Calculated properties

Formula & Case & Functional & Remark & Result \\
\hline
Pca2_1 HfO2:Si with 6.25% Si on the cation sublattice and 3.12% uncompensated O vacancies on the O sublattice & zero pressure, single Hf30Si2O62 SQS realization, uniform (no nucleation or domain walls) switching through the tetragonal phase & HSE06 on r2SCAN+rVV10 geometries & the tetragonal structure is distorted & computed bandgap energy (at the transition state) 2.57 eV \\
Ga-doped polar orthorhombic Hf0.5Zr0.5O2 (Pca2₁) with Ga on 12.5% of cation sites and charge-compensating vacancies on 3.12% of O sites & (001) film, -2% biaxial strain, one Hf14Zr14Ga4O62 SQS & r2SCAN+rVV10 & not checked against measurements & computed bandgap energy (counting any defect levels) 4.25 eV \\
wurtzite Al0.83Sc0.17N doped with 8.33% La on the cation sites & 0 GPa, one Al36Sc8La4N48 quasirandom supercell, spatially uniform +P to −P switching through P6_3/mmc & HSE06 on r2SCAN+rVV10 geometries & - & computed bandgap energy (at the transition state) 2.67 eV \\
layered hexagonal (held flat) AlN with Ca on 18.8% of the cation sites and compensating vacancies on 6.25% of the N sites & stress-free, one quasi-random Al39Ca9N45 cell & PBEsol & the same calculation in HSE06 missed its lab check & computed bandgap energy (counting any defect levels) 0.69 eV \\
monoclinic ZrO2 (P21/c) alloyed with Ge at 6.25% of the metal sites & polar-phase (111) in-plane lattice, ε∥ = 0%, this phase in its lowest-energy epitaxial orientation, single quasirandom Zr30Ge2O64 supercell & HSE06 on r2SCAN+rVV10 geometries & not checked against measurements; the monoclinic phase is strongly distorted & computed bandgap energy (counting any defect levels) 5.61 eV \\
HfO2:Si (antipolar Pbca, 12.5% of cation sites, adjacent cation planes ⊥ polar-phase b filled sequentially) & fully relaxed Hf28Si4O64 supercell & HSE06 on r2SCAN+rVV10 geometries & not checked against measurements & computed bandgap energy (counting any defect levels) 5.33 eV \\
rutile TiO2 with 1 Ge for Ti in 8 formula units & (110) film at +2% biaxial strain, space group C2/m & DD-PBE0 on r2SCAN+rVV10 geometries & not checked against measurements; for one orientation of the dopants & computed bandgap energy 3.09 eV \\
Y-doped polar orthorhombic ZrO2 (Pca2₁) with Y on 6.25% of cation sites and charge-compensating vacancies on 1.56% of O sites & zero pressure, single Zr30Y2O63 SQS realization, uniform (no nucleation or domain walls) switching through the tetragonal phase & HSE06 on r2SCAN+rVV10 geometries & - & computed bandgap energy (at the transition state) 5.16 eV \\